First-principles data

When tetragonal AuPd₃ [I4/mmm] (-2.25% (100) biaxial strain) is calculated with EAM (force field), the lowest q = 0 optical phonon frequency ν_opt (minus sign if imaginary) is 107.9 cm-1. When cubic FeIrTaZn [F4̄3m] is calculated with GGA-PBEsol, the lowest q = 0 optical phonon frequency ν_opt (minus sign if imaginary) is 172.3 cm-1.